{"compound": "aqueous-phase [Hg(C2H7NO)(OH)]+", "system": "distorted T-shaped, singlet, ligand bound by 1 alcohol OH and 1 amine N, protonated at coordinated alcohol O; ligand, in any protonation state: ethanolamine", "method": "ωB97M-V/SMD//B3LYP-D4 with no outer waters", "Hg IAO atomic charge [e]": 1.32, "intrinsic atomic orbital charge on the ethanolamine ligand [e]": 0.32, "intrinsic atomic orbital (IAO) charge of the hydroxo ligand [e]": -0.64, "most positive IAO partial charge among the hydrogen atoms [e]": 0.419}